First-principles data

cadmium(II) chloride (CdCl₂) [R3̄m, no. 166], freestanding sheet, 5 layers thick by PBE+D3(BJ) → cleavage energy 0.20 J/m2
Al₃CuCoIr [P4mm, no. 99], neutral vacancy on the copper sublattice, 24 atoms per supercell, pure elements as reference by r²SCAN → formation energy 0.58 eV
(100)-oriented HfNF surface [Pmn2₁, no. 31], t_film = 8.3 Å by GGA-PBE → mean distance to the nearest neighbour 2.034 Å, distance between the film's outermost nuclei 6.717 Å, shortest distance between two atoms 1.938 Å
TiSSe [P3m1, no. 156], neutral vacancy on the titanium sublattice, supercell size: 27 atoms by LDA → density of states within about 0.4 eV of the Fermi level 0.345 states/eV per atom
NbHf₂CN₂ [P3m1, no. 156], zirconium-for-hafnium substitution (next to 6 N), substituted fraction x = 1/8 by r²SCAN → lattice constant a 3.206 Å, lattice constant c 7.797 Å, mean distance from the doped site to its 6 nearest neighbours 2.275 Å, change in volume per atom 0.363 %
bcc Fe [Im-3m], (110) surface, 10.0 Å film by MS2 (remark: doubtful: it includes the strain energy of another functional's geometry) → surface energy 2.91 J/m2; vs observed: Fe (α (bcc), Im-3m): mean surface energy = 2.2 J/m²
Cd2SeS [Pmn21] by GGA-PBEsol → volume 26.5 Å³/atom
ordered As₂Se₂.₅S₀.₅, freestanding sheet by r²SCAN (remark: doubtful: it includes the strain energy of another functional's geometry) → formation energy -0.11 eV/atom
Mg2GeO4 [I-42d] by MACE-MPA-0+D3(BJ) (machine-learned potential) → elastic constant C44 61.93 GPa, Poisson's ratio (Hill average) 0.306
Janus PtSSe [P3m1, no. 156], freestanding sheet, 2 layers thick by GGA-PBEsol → theoretical smallest direct gap 0.866 eV
WGeSi [I4mm], (100) surface, 8.1 Å film by GGA-PBEsol → work function 4.91 eV
(112̄0)-oriented ZnCd₂Te₃ surface [P3m1, no. 156], t_film = 4.6 Å by GGA-PBE → electron affinity 3.41 eV